* elementary step N₂H₄* → NH₂NH* + H* on Cl-covered Rh(111) with 6.0 preadsorbed Cl atoms per nm², 1.01 nm² cell: harmonic transition-state theory on r2SCAN+rVV10//rev-vdW-DF2 (remark: the same calculation in rev-vdW-DF2 missed its lab check on clean surfaces' barriers; any barrier to entering the layer is left out; the slab's lower magnetic state isn't used) log10 of the reaction probability per collision from the gas (300 °C, if the layer doesn't block it) 0.0
* reaction Mo(CH2CHCH2)Cp(CO)2* → Mo(CH2CHCH)Cp(CO)2* + H* on Mo(110) precovered with 1.1 (Cp) per nm², 1.75 nm² cell: harmonic transition-state theory on RPBE//rev-vdW-DF2 (remark: may be too fast, as any rise to the separated fragments isn't counted) log10 of the reaction probability per collision from the gas (300 °C, if the layer doesn't block it) 0.0
* the reaction AlH2(acac)* → AlH2* + acac* on Al-terminated θ-CuAl2(001), acac: acetylacetonate: harmonic transition-state theory on r2SCAN+rVV10//rev-vdW-DF2 (remark: the same calculation in rev-vdW-DF2 missed its lab check on barriers; DFT didn't follow the whole path) log10 of the reaction probability per collision from the gas (300 °C) 0.0
* reaction Ru(dmbd)(CO)3* → Ru(CO)3* + dmbd* on Ru(0001) precovered with 7.5 O per nm², 1.59 nm² cell, dmbd: 2,3-dimethylbutadiene: harmonic transition-state theory on rev-vdW-DF2 (remark: this method missed its lab check on clean surfaces' barriers; a lower path may have been missed; only an estimate, as no saddle converged; may be too fast, as any rise to the separated fragments isn't counted) log10 of the reaction probability per collision from the gas (300 °C, if the layer doesn't block it) -0.1